Task: estimate the r²SCAN result for LaPt3Ga4 (P4/mmm).
Answer: wavelength of the dip in reflectivity 440 nm and reflectance at the dip 40 %

Task: estimate the r2SCAN+rVV10 result for LaPdSb2 (P4/nmm).
Answer: wavelength of the dip in reflectivity 590 nm and reflectance at the dip 40 %

Task: estimate the r²SCAN result for LaScIr (Pnma).
Answer: wavelength of the dip in reflectivity 420 nm and reflectance at the dip 41 %

Q: What does r²SCAN give for Nb12InAl3 (Pmmm)?
A: The wavelength of the dip in reflectivity is 480 nm and the reflectance at the dip is 53 %.

Q: What does r²SCAN give for Hf2MoIr (P4/mmm)?
A: The wavelength of the dip in reflectivity is 520 nm and the reflectance at the dip is 48 %.

Q: What does r²SCAN give for CoNi2AuN (P4/mmm)?
A: The wavelength of the dip in reflectivity is 460 nm and the reflectance at the dip is 38 %.

Task: estimate the r²SCAN result for NbMnRuSi (F-43m).
Answer: wavelength of the dip in reflectivity 410 nm and reflectance at the dip 54 %

Task: estimate the r²SCAN result for LaYRu (P-62m).
Answer: wavelength of the dip in reflectivity 520 nm and reflectance at the dip 57 %